First-principles data

1. ClLi2RbSe in I4mm: r2SCAN+rVV10 shifted to the HSE06 gap refractive index at long wavelengths 1.82, electronic permittivity 3.31, refractive index at 589 nm 1.87, birefringence at long wavelengths 0.007, birefringence at 589 nm 0.012, Abbe number 24
2. GePdS2Se in C2/m: r2SCAN+rVV10 shifted to the HSE06 gap refractive index at long wavelengths 2.81, electronic permittivity 7.90, refractive index at 589 nm 3.20, birefringence at long wavelengths 0.453, birefringence at 589 nm 0.582, onset of direct absorption at 1 per μm 2.36 eV
3. C16H17ClN2O3 in P-1: r2SCAN+rVV10 shifted to the HSE06 gap refractive index at long wavelengths 1.80, electronic permittivity 3.24, refractive index at 589 nm 1.86, birefringence at long wavelengths 0.396, birefringence at 589 nm 0.454, Abbe number 16
4. O7P2Rb2Sr in C2/c: r2SCAN shifted to the HSE06 gap refractive index at long wavelengths 1.58, electronic permittivity 2.48, refractive index at 589 nm 1.59, birefringence at long wavelengths 0.024, birefringence at 589 nm 0.025, Abbe number 78